Within HSE12s, Ca₂IrRhGa [C2] is found to have a density of states within about 0.4 eV of the Fermi level of 0.330 states/eV per atom.

Within optB88-vdW, a neutral arsenic-on-palladium antisite defect (AsPd) in La₂PdAs₂ [P6₃/mmc] (calculated in a cell of 30 atoms) is found to have a density of states within about 0.4 eV of the Fermi level of 0.295 states/eV per atom.

Within HSEsol, Ti3Ni2Al [P4/mmm] is found to have a density of states within about 0.4 eV of the Fermi level of 0.707 states/eV per atom.

Within mBEEF, an antimony dopant on a sulfur site (SbS) (site 4 of 5) in Sn₄S₅Te₃ [P3m1] (1/15 substitution) is found to have a density of states within about 0.4 eV of the Fermi level of 0.333 states/eV per atom.

PtPd₉Zn₂ [P4/mmm] was studied in HSE06, where its density of states within about 0.4 eV of the Fermi level equals 0.766 states/eV per atom.

Within r2SCAN, a selenium dopant on a tellurium site (SeTe) (site 2 of 2) in Y₃SnTe₂ [C2/c] (1/12 substitution) is found to have a density of states within about 0.4 eV of the Fermi level of 0.313 states/eV per atom.

Sr₃ZrAl₂O₉ [P3̄m1] was studied in TM, where its density of states within about 0.4 eV of the Fermi level equals 0.544 states/eV per atom.

Within HSE06, a neutral He interstitial in ZrIn6 [Fm-3m] (28-atom cell) is found to have a density of states within about 0.4 eV of the Fermi level of 0.456 states/eV per atom.

Within PBEsol, CaMgAg₄In₂ [C2/m] is found to have a density of states within about 0.4 eV of the Fermi level of 0.336 states/eV per atom.

Sc₆IrSb₂ [P31m] was studied in r2SCAN, where its density of states within about 0.4 eV of the Fermi level equals 1.014 states/eV per atom.

Within HSE12s, Y₅Sc₃ [P4mm] is found to have a density of states within about 0.4 eV of the Fermi level of 1.544 states/eV per atom.

Within LDA, Nb2NiSi2 [Immm] is found to have a density of states within about 0.4 eV of the Fermi level of 0.345 states/eV per atom.

A neutral magnesium-on-aluminum antisite defect (MgAl) in Mg₃AlB₈ [P6/mmm] (calculated in a cell of 48 atoms) was studied in LDA, where its density of states within about 0.4 eV of the Fermi level equals 0.204 states/eV per atom.

Within HISS, Zr₂TaNbNi₄Ge₈ [I4mm] (remark: doubtful: a missing or small moment may come from starting with too little spin, or none) is found to have a density of states within about 0.4 eV of the Fermi level of 0.471 states/eV per atom.

Within HSE06, Cu substituting for Au in Mg3Au [P63cm] (1 in 6) is found to have a density of states within about 0.4 eV of the Fermi level of 0.267 states/eV per atom.

Within GFN1-xTB (tight binding), a niobium dopant on a titanium site (NbTi) in Ti₃Se₄ [P6₃/m] (1/12 substitution) is found to have a density of states within about 0.4 eV of the Fermi level of 2.732 states/eV per atom.

Within PBEsol, Mn₃Co₄Pt [P4̄m2] (remark: doubtful) is found to have a density of states within about 0.4 eV of the Fermi level of 1.155 states/eV per atom, a spin polarisation near the Fermi level of -33.98 % and a largest spin moment on one atom of 2.858 μB.

Zr5GaSn2 [I4/mcm] was studied in BLYP, where its density of states within about 0.4 eV of the Fermi level equals 0.988 states/eV per atom.

Within MGGAC, Zr6Ti12O [R-3m] is found to have a density of states within about 0.4 eV of the Fermi level of 0.917 states/eV per atom.

Within r2SCAN+rVV10, a copper dopant on a nickel site (CuNi) in ZrNi₂Si₂ [I4/mmm] (1/10 substitution) is found to have a density of states within about 0.4 eV of the Fermi level of 0.516 states/eV per atom.

Mn₅NiS₈ [I4̄m2] was studied in HSE06, where its density of states within about 0.4 eV of the Fermi level equals 0.264 states/eV per atom, its spin polarisation near the Fermi level equals 97.28 % and its largest spin moment on one atom equals 3.933 μB.

Ni₃Sn [I4/mmm] was studied in OFR2, where its density of states within about 0.4 eV of the Fermi level equals 0.966 states/eV per atom.

Within PBEsol, a neutral silver-on-bismuth antisite defect (AgBi) in Sr₂Ag₂PBi [P3m1] (calculated in a cell of 24 atoms) is found to have a density of states within about 0.4 eV of the Fermi level of 0.266 states/eV per atom.

A tantalum dopant on a scandium site (Ta_Sc) (14-fold site) in Sc₃VRu₄ [P4/mmm] (1/12 substitution) was studied in HSE12s, where its density of states within about 0.4 eV of the Fermi level equals 0.303 states/eV per atom.

A neutral nickel-on-iron antisite defect (NiFe) (next to 4 Ni, 4 Pd and 4 Pt) in Fe₂Pt₂PdNi₃ [P4mm] (calculated in a cell of 32 atoms) was studied in GAM, where its density of states within about 0.4 eV of the Fermi level equals 0.921 states/eV per atom, its spin polarisation near the Fermi level equals -60.89 %, its net spin moment of the cell equals 35.37 μB and its largest spin moment on one atom equals 3.303 μB.

A zirconium dopant on a hafnium site (ZrHf) (site 2 of 4) in Hf₄S₃Se₄Te [P3m1] (1/12 substitution) was studied in optB88-vdW, where its density of states within about 0.4 eV of the Fermi level equals 0.200 states/eV per atom.

P substituting for S (site 2 of 6) in Hf5S6Te4 [P3m1] (1 in 18) was studied in LDA (remark: doubtful: the average over energy may be far from the value at the Fermi level itself, and can even change the other way), where its density of states within about 0.4 eV of the Fermi level equals 0.261 states/eV per atom.

Within HSE03+SOC, Zr4TiC5 [R-3m] is found to have a density of states within about 0.4 eV of the Fermi level of 0.120 states/eV per atom.

Within PBEsol, Mn₅B₂Ge [I4/mcm] is found to have a density of states within about 0.4 eV of the Fermi level of 0.853 states/eV per atom, a spin polarisation near the Fermi level of 21.50 % and a largest spin moment on one atom of 1.580 μB.

Within HSE06, a germanium dopant on an aluminum site (GeAl) in B2 CoAl (1/16 substitution) is found to have a density of states within about 0.4 eV of the Fermi level of 0.342 states/eV per atom.

Within r2SCAN, a neutral missing oxygen atom (VO) (next to 2 Ir and 1 Ti) in TiIrO₄ [Pmn2₁] (calculated in a cell of 48 atoms) (remark: doubtful: the average over energy may be far from the value at the Fermi level itself, and can even change the other way) is found to have a density of states within about 0.4 eV of the Fermi level of 0.316 states/eV per atom.

Zr₂ScIr₆Co₃ [C2/m] was studied in HSE06 (remark: doubtful: it relaxed to a cell whose proportions differ from the given one's by over 8%), where its density of states within about 0.4 eV of the Fermi level equals 0.260 states/eV per atom, its spin polarisation near the Fermi level equals -17.51 % and its largest spin moment on one atom equals 2.502 μB.